Computed values

Crystal & System & Functional & Rh-O distance in the transition state (breaking bond) [Å] & Magnitude of the transition state's imaginary frequency (rigid slab) [cm-1] & Net Bader charge on the adsorbate in the transition state [e] & Zero-point correction to the forward barrier [eV] \\
\hline
elementary step RhCl(CO)2* → RhCl(CO)* + CO* on Rh(211) at an Al precoverage of 5.6 nm⁻² & 1.07 nm² cell & rev-vdW-DF2 & 2.61 & 55 & -1.64 & -0.01 \\